fluorite-type PtSn₂, (111) surface, 7.6 Å film | DFT-PBE | γ_surf 0.48 J m-2
PbSi9 (R3m), (11-20) surface, 5.9 Å film | DFT (r2SCAN) | γ_surf 1.14 J m-2